crystal, case, theory, remark, result
the reaction SiCl3CH3* → CH3* + SiCl3* on Co(0001), -, harmonic transition-state theory on RPBE//rev-vdW-DF2, "the path may rise further; only an estimate, as no saddle converged; further bonds break past the saddle", "log10 of the reverse rate constant in s⁻¹ at 300 °C, per site at unit coverages -3.9; base-10 logarithm of the reactive sticking coefficient at 300 °C -23.4"
reaction Ir(hfac)(CO)2* → Ir(hfac)(CO)* + CO* on Ir(100), hfac: hexafluoroacetylacetonate, harmonic transition-state theory on optB88-vdW//rev-vdW-DF2, "the same calculation in rev-vdW-DF2 missed its lab check on barriers; a bond is so stretched that an adsorbate may be little more than its pieces; the barrier may be too low, as DFT didn't follow the whole path; it probably has a faster way to split", "log10 of the reverse rate constant in s⁻¹ at 300 °C, per site at unit coverages 4.4"
"SiH3CH3_ad → CH3_ad + SiH3_ad on Br-precovered NbSi2(10-12) (Si-term., 6.5 Br_ad/nm²)", simulation cell of 1.53 nm² in the surface plane, harmonic transition-state theory on RPBE//rev-vdW-DF2, "the surface itself rearranges; the layer rearranges into a higher form than its reference, and a lower one may exist", "log10 of the reverse rate constant in s⁻¹ at 300 °C, per site at unit coverages 1.0; log10(reaction probability per collision from the gas) at 300 °C, site blocking by the layer ignored -27.2"
surface step HCOOH* → HCO* + OH* on Mo (321) precovered by 2.4 (Cp) per nm², simulation cell of 1.67 nm² in the surface plane, harmonic transition-state theory on rev-vdW-DF2, this method missed its lab check on clean surfaces' barriers; the layer rearranges into a lower form than its reference; the layer has a lower arrangement that the search missed, "log10 of the reverse rate constant in s⁻¹ at 300 °C, per site at unit coverages -2.8"
the reaction H2* → 2 H* on Si-terminated tetragonal WSi2(112) precovered with 9.6 N per nm², 1.24 nm² cell, harmonic transition-state theory on RPBE//rev-vdW-DF2, "the surface itself rearranges; the layer has a lower arrangement that the search missed; counts from the reactant's rearranged layer; the top may be too high, as its layer is in a higher form than the reactant's; may include a further rebuilding of the surface", "log10 of the reverse rate constant in s⁻¹ at 300 °C, per site at unit coverages -21.2"
the reaction MoO* → Mo* + O* on Si-terminated Mo3Si(110) precovered with 14.8 Si per nm², 1.35 nm² cell, harmonic transition-state theory on RPBE//rev-vdW-DF2, "the surface itself rearranges; the layer has a lower arrangement that the search missed; the barrier may be too high, as the path starts above the reactants' lowest state; the saddle has no imaginary mode on a rigid slab; a lower path, on which other bonds change too, may exist", "log10 of the reverse rate constant in s⁻¹ at 300 °C, per site at unit coverages 2.1"
surface reaction HCOOH* → COOH* + H* over Ru(0001) at a Me-amd coverage of 3.1 per nm², "1.59 nm² cell, Me-amd: N,N'-dimethylacetamidinate", harmonic transition-state theory on RPBE//rev-vdW-DF2, -, "log10 of the reverse rate constant in s⁻¹ at 300 °C, per site at unit coverages 2.9"
dissociation of Rh(hfac)(CO)2* into Rh(CO)2* and hfac* on Rh(111), hfac: hexafluoroacetylacetonate, harmonic transition-state theory on optB88-vdW//rev-vdW-DF2, the same calculation in rev-vdW-DF2 missed its lab check on barriers; a ligand is bound by another atom than usual, "log10 of the reverse rate constant in s⁻¹ at 300 °C, per site at unit coverages 7.3"
the reaction cyclo[CH(SiI3)CHCHCHCH]* → (Cp)* + SiI3* on Si-terminated hexagonal MoSi2(10-11), -, harmonic transition-state theory on r2SCAN+rVV10//rev-vdW-DF2, the same calculation in rev-vdW-DF2 missed its lab check on barriers; the surface itself rearranges; an adsorbate has partly split, "log10 of the reverse rate constant in s⁻¹ at 300 °C, per site at unit coverages -4.0"